Compound  System  Method  Remark  log₁₀ of the equilibrium fractional surface coverage of the undissociated molecule at 250 °C, reactions excluded
β-Si3N4(0001) with 6.0 OH and 6.0 NH per nm²  methoxo(methyl)bis(methylcyclopentadienyl)hafnium adsorbed, 1.50 nm² cell, gas at 10 Pa  transition-state theory on rev-vdW-DF2//r²SCAN+rVV10  not checked against measurements; the slab has a lower form  -7.2
amorphous HfO2 with 6.7 OH per nm²  tetrakis(tert-butoxo)hafnium adsorbed on a full inhibitor layer of ethanol (bound by EtOH + OH* → C2H5O* + H2O; 5.9 per nm²), 1.19 nm² cell, gas at 10 Pa  transition-state theory on rev-vdW-DF2//r²SCAN+rVV10  not checked against measurements; crowded by its periodic images; one patch of a glass that a learned potential made; with estimated vibrations  -9.0